First-principles data

Calculations on antipolar orthorhombic (Pbca) HfO₂ co-doped with 3.12 cat.% Y and 3.12 cat.% V (σ = 0, single SQS configuration, Hf₃₀YVO₆₄) with r2SCAN+rVV10 (remark: not checked against measurements) yield a calculated band gap (counting any defect levels) of 1.97 eV. Calculations on rutile TiO2 with 2 La for Ti and 2 interstitial Li in 8 formula units (lowest arrangement found, stress-free, space group P1) with r2SCAN+rVV10 (remark: not checked against measurements; the rutile cell is partly reconstructed; another form of the cell is lower in this method) yield a mean bond length of Ti of 1.883 Å, a shortest bond of Ti of 1.719 Å, an effective coordination number of Ti of 4.6, a largest displacement of Ti from its ideal site of 0.78 Å, a mean bond length of La of 2.485 Å and a shortest bond of La of 2.328 Å. Calculations on the aqueous cleavage of the Ti-N bond of Ti(OOH)(OH)2-NHTi(OH)3 (a cluster model of titanium nitride in peroxide) by F⁻ (1 M etchant, 3 more waters treated explicitly, bond from the metal to the incoming group forms first) with ωB97M-V/SMD//B3LYP-D4 (remark: this method missed its lab check; the change with temperature is unreliable; the metal has fewer neighbors than in many solids, so may react far more easily than its film; the metal may hold too few waters; ωB97M-V's barriers on metals are below measured ones; forms with a further bridge, which can be much lower, were left out) yield a Gibbs energy barrier at 80 °C (largest rise from the reactants or any minimum reached first) of 28.8 kJ/mol and a log10 of the Eyring rate per bond in s⁻¹ (80 °C, 1 mol/L of etchant) of 8.6. Calculations on CH₄(ads) → CH₃(ads) + H(ads) on tetragonal MoSi₂(110) (Mo/Si termination) with optB88-vdW//rev-vdW-DF2 (remark: not checked against measurements) yield a reaction energy (each species adsorbed separately) of 0.44 eV.